fluorinated bixbyite In$_{2}$O$_{3}$(111) at 3.4 bridging F per square nanometre, following replacement of 0.6 O per square nanometre by 2 F apiece, periodic surface cell, 1.78 nm² in area by r2SCAN+rVV10 (remark: from a provisional projection) -> mean F-In ICOHP for added fluorine bonded to 3 In -2.06 eV, mean ICOBI per F–In bond, added F with 3 In neighbors 0.22